Calculated properties

rhombohedral NaGdTeS (R3m) by r²SCAN+rVV10 shifted to the HSE06 gap => n(E ⊥ c) at 589 nm 2.96, nc(589 nm) 2.61
Mn5In3O12 (P1) by r²SCAN+U => K0 174 GPa